First-principles data

RPBE//rev-vdW-DF2 run on CH3O* → HCHO* + H* on the Si-terminated tetragonal WSi2(112) surface finished: activation barrier from the adsorbed reactant = 1.86 eV
RPBE at r²SCAN's lattice run on alpha-quartz SiO2, substitutional P impurity at the Si site next to an O-site vacancy, q = -1, point group C1 finished: mean distance from P to 2 O neighbours (for the defect's P) = 1.691 Å
r2SCAN run on monoclinic Ga2O3, substitutional As impurity at the O site, O site with Ga coordination number 3 and average bond distance 1.87 Å, supercell moment 0 μB for charge +1, 1 μB for charge 0, metastable atomic arrangement for charge 0 (remark: one charge is never the lowest (negative U); such values missed their lab check) finished: relaxation energy (charge +1, from the geometry of charge 0) = 1.57 eV, Huang Rhys factor (charge +1, from the geometry of charge 0) = 30, effective phonon energy (charge +1, along the +1/0 configuration coordinate) = 48 meV, effective phonon energy (charge 0, along the +1/0 configuration coordinate) = 30 meV
r²SCAN+rVV10 run on Al2O3 (amorphous, bare surface), reaction SiMe3(NMe2) → SiC4H12N* + CH3* (SiMe3(NMe2) = (dimethylamino)trimethylsilane), in-plane cell area 1.11 nm² (remark: one patch of a glass that a learned potential made) finished: length of the new Si-O bond in the product = 1.66 Å
a collision-limit estimate on ωB97M-V//PBE0-D3(BJ) run on gas-phase reaction Zn(CH2Ph)Cl → ZnCl + CH2Ph (remark: not checked against measurements) finished: log10 of an upper bound on the high-pressure rate constant in s⁻¹ (200 °C) = -10.0, log10 of an upper bound on the high-pressure rate constant in s⁻¹ (300 °C) = -5.0, log10 of an upper bound on the high-pressure rate constant in s⁻¹ (400 °C) = -1.5
r²SCAN+rVV10//rev-vdW-DF2 run on reaction HI* + Br* → HBr* + I* on Mo(110) precovered with 6.2 I per nm², slab cell with a surface area of 1.12 nm² (remark: not checked against measurements) finished: reaction energy (each species adsorbed separately) = -0.02 eV
PBE0-D3(BJ)//ωB97X-D3(BJ) run on gaseous PhNO2, name: nitrobenzene (remark: this method's mean absolute error is over its lab check's limit) finished: adiabatic electron affinity = 1.15 eV
r2SCAN run on amorphous InGaO_x (In/Ga = 1/2), Ga atom (bonded to 4 O; 3.30 Å from the defect) at an O vacancy holding one H (charge +1; as H on metal; the missing O was bonded to 4 Ga; nearest metals Ga at 1.8 Å, Ga at 2.0 Å, Ga at 2.2 Å, Ga at 2.2 Å and Ga at 3.3 Å) (remark: not checked against measurements; a learned potential made the glass; without the cell's charged background, about 0.2 eV higher per unit of positive charge; with the core hole its sign may differ) finished: initial-state Ga 1s binding-energy shift (relative to its element's mean in the defect-free film) = -0.14 eV, initial-state Ga 1s binding-energy shift (relative to the same atom without the defect) = -0.18 eV
r²SCAN+rVV10 run on bare ruthenium(0001), reaction Hf(NMe2)4 → C8H23HfN4* + H* (by C-H scission; Hf(NMe2)4 = tetrakis(dimethylamido)hafnium) at a full inhibitor layer of bis(dimethylamino)dimethylsilane (bound by SiMe2(NMe2)2 → SiC6H17N2* + ½ H2; 1.9 per nm²), less one molecule per cell,, in-plane cell area 1.57 nm² (remark: an unconfirmed saddle) finished: reacting C-H distance at the transition state = 1.42 Å, reacting H-Ru distance at the transition state = 1.69 Å, reacting C-Ru distance at the transition state = 2.25 Å
ωB97X-D3(BJ) run on RuCl3 + SiH3Cl abstraction channel of the gas-phase RuCl4 + SiH3 reaction (remark: a ground state's spin is unsure) finished: activation entropy at 298 K and 1 bar (from separated reactants, quartet path) = -146.4 J/(mol K), zero-point contribution to the activation enthalpy (from separated reactants, quartet path) = 12.5 kJ/mol
HSE06 run on InGaZnO4 (P2/m), Ga on the Zn site next to a substitutional N impurity at the O site, Ga and Zn ordered in rows, charge +1, spin 1/2, on the O site with 2 Ga and 2 Zn at a mean 2.03 Å, about Cs symmetry, nucleus: N with 3 Ga at 1.93 to 1.96 Å, part of the defect and with the most spin finished: principal ¹⁴N hyperfine value (smallest in size) = -6.62 MHz, principal ¹⁴N hyperfine value (middle in size) = -6.72 MHz, principal ¹⁴N hyperfine value (largest in size) = 113 MHz, core-polarization part of the isotropic ¹⁴N hyperfine coupling = -40.7 MHz
r2SCAN run on NiSi (Pnma), V_Ni–He complex, helium with 6 Si and 4 Ni in its coordination shell finished: Bader charge of He = -0.13 e, Bader volume of He = 4.7 Å³
PBEsol run on hydroxylated monoclinic HfO2(-111), with 2.3 terminal OH and 2.3 bridging OH per nm², band of the O-H stretch of hydrogen-bonded OH bonded to two Hf and Mo (one mode per cell) at the reacting site after the step Mo(CO)6 → Mo(CO)5* + CO, 1.3 nm² cell (remark: such values missed their lab check in r2SCAN+rVV10; the product may have lower forms) finished: harmonic wavenumber = 2151 cm-1
r²SCAN+rVV10 run on pristine anatase TiO2(101), etch step *OH + *OH → *O + H2O(g) (H2O forming from OH and a neighbouring OH; once the site has reacted with 2 HF), 1.16 nm² slab cell (remark: the initial surface may have a lower form) finished: zero-point correction to the activation barrier = -0.07 eV, zero-point correction to the reaction energy (to the separated products) = -0.07 eV
transition-state theory on r²SCAN+rVV10 (no better than guessing on published processes) run on bare W(110) versus amorphous HfO2 with 6.7 OH per nm², initial uptake of tetrakis(dimethylamido)hafnium after the inhibitor N,N-dimethylaniline (100 Pa; a full layer wherever it stays), precursor at 10 Pa (remark: this method missed its lab check on sticking probabilities; first steps on ideal surfaces, not a film's selectivity; one patch of a glass that a learned potential made; this approach missed its lab check on selectivity; uptake on W(110) is rough) finished: log10 of the uptake rate on W(110) over that on HfO2 (150 °C) = -15.0, log10 of the uptake rate on W(110) over that on HfO2 (250 °C) = -14.2, log10 of the uptake rate on W(110) over that on HfO2 (350 °C) = -13.6
r²SCAN + SOC run on Y3InC (Pm-3m), r2SCAN structure (remark: its Fermi surface is small, so slight doping could change this greatly) finished: mean Fermi velocity = 2.74 ×10⁵ m/s